{"formula": "amorphous Ga-Zn mixed oxide with a molar Ga-to-Zn ratio of 1:5", "case": "Zn atom (neighbours O at 1.86, 1.90 and 1.99 Å; nearest metal Zn at 2.85 Å; 2.22 Å from the defect) at an O vacancy (charge +2; the missing O was bonded to 1 Ga and 3 Zn; nearest metals Zn at 2.2 Å, Zn at 2.4 Å, Zn at 2.8 Å, Ga at 2.9 Å and Ga at 3.1 Å)", "xc": "LAK ΔSCF on r2SCAN geometries", "remark": "not checked against measurements; a learned potential made the glass; includes a lasting rearrangement of the glass; without the cell's charged background, about 0.2 eV higher per unit of positive charge", "Zn 2p chemical shift in binding energy, referenced to the average of all Zn sites in the defect-free film [eV]": 1.36}
{"formula": "InGaZnO₄ in a low-density amorphous state at 4.75 g/cm³", "case": "Zn atom (neighbours O at 1.88, 1.89 and 1.92 Å; nearest metal Ga at 3.04 Å; 2.85 Å from the defect) at an O vacancy (charge +2; the missing O was bonded to 1 In and 3 Zn; nearest metals Zn at 2.0 Å, Zn at 2.5 Å, In at 2.5 Å, Zn at 2.9 Å and Zn at 3.2 Å)", "xc": "r2SCAN ΔSCF", "remark": "not checked against measurements; a learned potential made the glass; without the cell's charged background, about 0.2 eV higher per unit of positive charge", "Zn 2p chemical shift in binding energy, referenced to the average of all Zn sites in the defect-free film [eV]": 0.75}